Li2PbTa2O7 [I4/mmm] by DFT-PBE -> CBM effective mass 0.46 m_0
orthorhombic InGaSe2 [I222] by RPBE -> CBM effective mass 0.45 m_0
tetragonal MgZnSi2As4 [I-4], -3.6% strain along [110], no Poisson relaxation by DFT-PBEsol -> CBM effective mass 0.25 m_0
tetragonal SrPbTi2O6 [P4/mmm], -2% (001) biaxial strain by DFT-PBE (remark: doubtful) -> CBM effective mass 0.64 m_0
rhombohedral LiHNb2O6 [R3], at a pressure of 1.5 GPa by DFT-PBE (remark: doubtful: the k-points may have missed a band edge, or a crossing of bands) -> CBM effective mass 1.77 m_0
monoclinic ZrSn2S6 [C2/m], (001) in-plane biaxial strain of -2.25%, no out-of-plane cell relaxation by GLLB-SC -> CBM effective mass 0.73 m_0
monoclinic Ge2Bi2Te5 [Cm] by RPBE (remark: doubtful: the gap is so narrow that the bands may be inverted) -> CBM effective mass 0.10 m_0
Cs2TiBr3I3 [R3m] by DFT-r2SCAN (remark: doubtful) -> CBM effective mass 2.18 m_0
GeSnS2Se2, sheet, +1.2% uniaxial strain along a shortest lattice vector by DFT-r2SCAN -> CBM effective mass 0.34 m_0
Sn3Se4S2, sheet by DFT-r2SCAN (remark: doubtful) -> CBM effective mass 0.34 m_0
wurtzite CdTe [P63mc] by PBE+D3 -> CBM effective mass 0.06 m_0; vs experimental value: CdTe (F-43m): electron mass = 0.11 m_e (298 K)
trigonal Sn3N4 [P31c] by DFT-PBEsol (remark: doubtful: the gap is so narrow that the bands may be inverted) -> CBM effective mass 0.09 m_0
orthorhombic CsCu2Br3 [Cmcm], uniaxial [010] strain of +1% by PBE+D3 -> CBM effective mass 0.33 m_0
O3-type NaCrS2 by DFT (LDA) -> CBM effective mass 0.77 m_0
21R-SiC, -0.8% (0001) biaxial strain by GFN1-xTB (tight binding) -> CBM effective mass 0.57 m_0; vs experimental value: unstrained SiC (α, wurtzite, P63mc): electron mass = 0.6 m_e
AlVO4 [I-4m2], -0.5% biaxial strain in the (100) plane by DFT-PBE (remark: doubtful) -> CBM effective mass 0.44 m_0
orthorhombic GaB3N2P2 [Imm2] by GFN1-xTB (tight binding) -> CBM effective mass 1.22 m_0
Sn3HfF10 [Pmmm], at 6 GPa by DFT-PBE -> CBM effective mass 0.42 m_0
MgSiO3 [R32] by DFT-PBE -> CBM effective mass 0.38 m_0
trigonal In3AlGa2P6 [P31m], +1% (0001) biaxial strain by PBE+D4 -> CBM effective mass 0.14 m_0
Si3Ge3N8 [Pm] by DFT-PBEsol -> CBM effective mass 0.38 m_0
trigonal Al3PAs2 [P3m1], at the lattice parameters of Ga3PAs2 by DFT-PBEsol -> CBM effective mass 0.31 m_0
trigonal GaBiO4 [P3_121], -1.5% (0001) biaxial strain by DFT-PBE -> CBM effective mass 0.38 m_0
anti-CdCl2-type Cs2O, at a pressure of 4 GPa by DFT-PBEsol -> CBM effective mass 0.33 m_0